First-principles data

optB86b-vdW run on W3MoC4 in Cm, no. 8 (remark: doubtful: it includes the strain energy of another functional's geometry) finished: E_mix (ref. WC and MoC, both Cmcm) = -4.415 meV/atom
r²SCAN run on Cu3KSe2 in P-3m1, no. 164, with the lattice vectors of RbCu3Se2 finished: theoretical lowest direct bandgap = 1.698 eV
PBEsol+SOC run on Sn6SiC in P3m1, no. 156 finished: theoretical electronic band gap = 0.0 eV
GGA-PBEsol run on LaGe2 in I41/amd, no. 141, with the lattice vectors of LaSi2 finished: lowest optical phonon frequency at Γ (imaginary shown as negative) = 63.23 cm-1, phonon-limited in-plane resistivity ρab at room temperature = 35.85 μΩ cm, phonon resistivity ρph parallel to c at room temperature = 30.00 μΩ cm, EPC constant λ = 0.768, electron MFP at room temperature = 4.221 nm; vs lab value: unstrained LaGe2 (phase not stated): resistivity = 87 μΩ cm (298 K)
PET-OMat-S (machine-learned potential) run on AuAgSc in I4mm, no. 107 finished: Hill-averaged shear modulus GH = 42.56 GPa, E_VRH = 111.9 GPa, second-order elastic constant C11 = 124.2 GPa, second-order elastic constant C12 = 93.19 GPa, second-order elastic constant C13 = 72.99 GPa, second-order elastic constant C33 = 185.0 GPa
DFT-LDA run on Mo2Pt3Ni in P-6m2 finished: density of electronic states g(E) within roughly 0.2 eV on either side of the Fermi level = 0.994 states/eV per atom
DFT-LDA run on BiInO4 in Cmmm, no. 65 finished: formation energy from the elements = -1.5 eV atom⁻¹
DFT-LDA run on Al3BN4 in P-43m, no. 215, biaxially strained by +1% in the (110) plane finished: total energy per atom referenced to zero strain = 3.025 meV/atom, average in-plane stress (tensile positive) = 5.311 GPa
HSE run on WRu in Pm-3m, on the lattice of TiRu (remark: doubtful) finished: maximum spin magnetic moment on a single atom = 0.839 Bohr magnetons
EAM (force field) run on Ni3Mo4 in P6/mmm, no. 191 finished: Hill-averaged shear modulus GH = 81.12 GPa, E_VRH = 209.7 GPa, second-order elastic constant C11 = 321.9 GPa, second-order elastic constant C12 = 128.2 GPa, second-order elastic constant C13 = 85.21 GPa, second-order elastic constant C33 = 284.1 GPa
r2SCAN+SOC run on VW in Fd-3m, -0.75% biaxial strain in the (111) plane finished: cell volume per atom = 14 Å³/atom
DFT-LDA run on Sn2InAg in P4/mmm, no. 123 finished: density of electronic states g(E) within roughly 0.2 eV on either side of the Fermi level = 0.383 states/eV per atom, average electron speed at the Fermi level = 9.729 10⁵ m/s
SCAN+rVV10 run on InRb2CsBr3Cl in Pm, no. 6 finished: theoretical electronic band gap = 3.6 eV
PET-MAD-S 1.6+D3(BJ) (machine-learned potential) run on RhF3 in R-3c, no. 167 finished: formation energy from the elements = -1.8 eV atom⁻¹; vs lab value: formation enthalpy = -143.6 kcal/mol (298 K)
GGA-PBEsol run on SnRu3Zr2 in P-3m1, no. 164 finished: cell volume per atom = 17 Å³/atom
r2SCAN+D3(BJ) run on HP1-SiS2 in P21/c, +2.4% uniaxial strain along [010], other dimensions held finished: lowest optical phonon frequency at Γ (imaginary shown as negative) = 81.14 cm-1